Simulation summary

Formula & Symmetry & Functional & Density of states within about 0.4 eV of the Fermi level [states/eV per atom] & Spin polarisation near the Fermi level [%] & Largest spin moment on one atom [μB] \\
\hline
Fe$_4$Ir$_2$GaGe & No. 115 & DFT (r2SCAN) & 0.537 & -31.32 & 3.007 \\